Task: estimate the PBE+D4 result for hcp Ag (remark: without LO-TO splitting).
Answer: top zone-centre optical mode 180 cm^-1